Q: What does r2SCAN+rVV10 give for the reaction O-H* + RuCp2 → O-Ru(C5H5)* + CpH (RuCp2 = bis(cyclopentadienyl)ruthenium) on surface-hydroxylated (-111)-oriented monoclinic HfO2 carrying 2.3 terminally bound and 2.3 bridged OH per nm² (1.31 nm² cell) (remark: the reference surface relaxed to a lower form)?
A: The Bader charge of the reacting H atom at the transition state is 0.17 e and the Bader charge of the reacting Ru atom at the transition state is 0.79 e.